Calculated properties

Crystal & Space group & Method & Result \\
\hline
Li$_{6}$FeBr$_{6}$Cl$_{2}$ & I4/mmm, No. 139 & HSE06 hybrid DFT & max. abs. magnetic moment per Fe atom (within atomic spheres) 3.64 Bohr magnetons \\
ScTi4Zn5 & P4/mmm & r2SCAN meta-GGA & average atomic basin volume of scandium from Bader analysis 11.9 Å^3; average atomic basin volume of titanium from Bader analysis 12.2 Å^3; average atomic basin volume of zinc from Bader analysis 19.8 Å^3 \\
Na$_{3}$AcSc$_{2}$Te$_{6}$ & C2/m, No. 12 & r2SCAN+rVV10 & electric field gradient (EFG) V$_{zz}$ at scandium nuclei -0.25 ×10²¹ V/m²; quadrupole asymmetry parameter for scandium 0.27; magnitude of C$_{Q}$(Sc) 1.31 MHz; highest NQR transition frequency for Sc 0.278 MHz; electric field gradient (EFG) V$_{zz}$ at actinium nuclei 6.54 ×10²¹ V/m²; quadrupole asymmetry parameter for actinium 0.12 \\
GaNpBr4 & Imma & r2SCAN+rVV10 & volume 37 A^3/atom \\
copper antimony disulfide & P-1, No. 2 & r2SCAN+rVV10 & effective mass of holes in a direction inclined at 15° to [111] 0.62 m_0; effective mass of holes in a direction inclined at 20° to [01−1] 0.72 m_0; effective mass of holes in a direction inclined at 13° to [1−1−1] 2.5 m_0 \\
BiSbTe$_{3}$ & P2$_{1}$/m, No. 11 & r2SCAN+rVV10 shifted to the HSE06 gap & n$_{b}$(589 nm) 5.18; refractive index n at 589 nm for polarisation normal to (100) 5.36; refractive index n in the crystallographic c direction at λ = 589 nm 6.38 \\
CoMoO₃(SeO₃)·H₂O & P1̄, #2 & r2SCAN+U shifted to the HSE06 gap & direct-transition absorption onset at α = 1 × 10⁴ cm⁻¹ 3.42 eV; calculated onset–gap separation (E$_{onset}$ − E$_{gap}$) 0.07 eV; direct-transition absorption onset at α = 10 × 10⁴ cm⁻¹ 3.80 eV; direct-transition absorption coefficient α(589 nm) 0.00 per μm; ideal solar conversion efficiency of a 0.5 micron thick PV cell without phonon-assisted absorption 1.6 % \\
Ca$_{3}$Al$_{2}$Sn$_{4}$ & C2/m, No. 12 & r2SCAN meta-GGA & Al–Sn nearest-neighbor distance 2.73 Å; Ca–Sn nearest-neighbor distance 3.19 Å \\
Rb$_{2}$CuPtO$_{4}$ & Amm2, No. 38 & r2SCAN meta-GGA & magnitude of m$_{s}$(Pt) with SOC 0.34 Bohr magnetons \\
monoclinic aluminum niobate & C2/m, No. 12 & r2SCAN meta-GGA & elastic constant C$_{11}$ 278 GPa; elastic constant C$_{12}$ 124 GPa; elastic constant C$_{13}$ 155 GPa; elastic constant C$_{22}$ 302 GPa; elastic constant C$_{23}$ 105 GPa; elastic constant C$_{33}$ 263 GPa \\
Ba$_{3}$CrS$_{5}$ & P6$_{3}$/mcm, No. 193 & r2SCAN meta-GGA & mean Bader charge on barium atoms 1.46 e; mean Bader charge on chromium atoms 1.40 e; mean Bader charge on sulfur atoms -1.16 e \\
Lu$_{3}$TaO$_{7}$ & P-1, No. 2 & HSE06 hybrid DFT & calculated electronic band gap 5.1 eV \\
indium phosphate & Pnma, No. 62 & r2SCAN meta-GGA & energy separation between the two highest valence bands 0.00 eV \\
BaYCuSeS$_{2}$ & Cmcm, No. 63 & r2SCAN meta-GGA & calculated electronic band gap 1.4 eV \\
MgCu$_{3}$ & I4/mmm, No. 139 & r2SCAN meta-GGA & smallest copper–copper separation d$_{min}$ 2.63 Å; Mg–Cu nearest-neighbor distance 2.63 Å \\
Mg8Pd2Ag & C2/m & r2SCAN meta-GGA & imaginary part of the interband dielectric function at 3 eV 6.5; imaginary part of the interband dielectric function at 5 eV 2.3 \\